First-principles data

* amorphous 1:4:1 indium-gallium-zinc oxide, O atom (bonded to 3 Ga; 1.70 Å from the defect) at interstitial H (charge -1; as a hydroxyl; nearest metals Ga at 2.4 Å, In at 2.4 Å, Ga at 2.6 Å, Ga at 2.7 Å and Ga at 3.3 Å): r²SCAN (remark: such values missed their lab check; a learned potential made the glass; metals trap two of the electrons, and in HSE06 such forms are almost never as stable as charge +1; includes a lasting rearrangement of the glass; the sign means little, as η is near 1) ¹⁷O NMR quadrupolar coupling parameter C_Q 2.46 MHz, electric field gradient asymmetry parameter 0.96
* amorphous phase of InGaZnO<sub>4</sub> (270 K/ps quench), O atom (of a hydroxyl; neighbours In at 2.15 Å (which has 5 O), In at 2.19 Å (6 O); H at 0.972 Å; 0.97 Å from the defect) at interstitial H (charge +1; as a hydroxyl; nearest metals Zn at 2.6 Å, In at 2.6 Å, In at 2.7 Å, Ga at 3.4 Å and Ga at 3.4 Å): LAK on r²SCAN geometries (remark: such values missed their lab check; a learned potential made the glass) ¹⁷O NMR quadrupolar coupling parameter C_Q -6.45 MHz, electric field gradient asymmetry parameter 0.35
* amorphous 5:1:6 indium-gallium-zinc oxide, O atom (bonded to 3 In and 1 Ga; to 2 In and 1 Ga without the defect; 3.21 Å from the defect) at an O vacancy (charge 0; the missing O was bonded to 1 In, 1 Ga and 1 Zn; nearest metals Zn at 1.5 Å, Ga at 1.7 Å, In at 2.7 Å, Zn at 3.2 Å and Zn at 3.4 Å): HSE06 on r²SCAN geometries (remark: such values missed their lab check; a learned potential made the glass; it may ionize in a larger cell) ¹⁷O NMR quadrupolar coupling parameter C_Q -3.73 MHz
* amorphous 2:1:1 indium-gallium-zinc oxide, O atom (bonded to 4 In; 3.49 Å from the defect) at interstitial H (charge -1; as a hydroxyl; nearest metals Ga at 2.4 Å, In at 2.7 Å, In at 2.7 Å, In at 2.8 Å and In at 2.8 Å): HSE06 on r²SCAN geometries (remark: such values missed their lab check; a learned potential made the glass; metals trap two of the electrons, and in HSE06 such forms are almost never as stable as charge +1; the sign means little, as η is near 1) ¹⁷O NMR quadrupolar coupling parameter C_Q 1.98 MHz
* indium zinc oxide (amorphous, 1 In per 3 Zn), O atom (bonded to 2 In and 2 Zn; 3.15 Å from the defect) at interstitial H (charge +1; as a hydroxyl; nearest metals Zn at 2.3 Å, In at 2.7 Å, Zn at 2.7 Å, Zn at 2.8 Å and In at 2.8 Å): LAK on r²SCAN geometries (remark: such values missed their lab check; a learned potential made the glass) ¹⁷O NMR quadrupolar coupling parameter C_Q 3.21 MHz
* amorphous Ga-Zn oxide (Ga:Zn = 1:5), O atom (bonded to 1 Ga and 2 Zn; 2.64 Å from the defect) at interstitial H (charge -1; as H on metal; nearest metals Zn at 1.6 Å, Zn at 1.8 Å, Zn at 2.6 Å, Ga at 2.9 Å and Zn at 3.2 Å): HSE06 on r²SCAN geometries (remark: such values missed their lab check; a learned potential made the glass; usually not the lowest form at this charge) ¹⁷O NMR quadrupolar coupling parameter C_Q 4.80 MHz
* amorphous 2:2:1 indium-gallium-zinc oxide, O atom (bonded to 3 In and 1 Ga at 1.89 to 2.46 Å), defect-free quenched configuration #4: r²SCAN (remark: such values missed their lab check; a learned potential made the glass) ¹⁷O NMR quadrupolar coupling parameter C_Q 3.20 MHz, electric field gradient asymmetry parameter 0.51
* amorphous 3:1:1 indium-gallium-zinc oxide, O atom (bonded to 4 Zn; 3.07 Å from the defect) at an O vacancy holding one H (charge +1; as H on metal; the missing O was bonded to 1 In and 3 Zn; nearest metals In at 2.0 Å, Zn at 2.1 Å, Zn at 2.2 Å, Zn at 2.7 Å and Zn at 3.2 Å): LAK on r²SCAN geometries (remark: such values missed their lab check; a learned potential made the glass; the sign means little, as η is near 1) ¹⁷O NMR quadrupolar coupling parameter C_Q 0.85 MHz